Computed values

r2SCAN+rVV10 gives SrPtSb [P-6m2] a partial DOS of Sr 4d states at E$_{F}$ per eV and Sr atom of 0.26, a partial DOS of Pt 5d states at E$_{F}$ per eV and Pt atom of 0.36, a partial DOS of Sb 5s states at E$_{F}$ per eV and Sb atom of 0.025 and a partial DOS of Sb 5p states at E$_{F}$ per eV and Sb atom of 0.60.

r2SCAN+rVV10 predicts that Tl3AgPu2Se6 [C2/m] has a m$_{e}$*[010] of 3.9 m_0 and an electron effective mass along [100] of 4.0 m_0.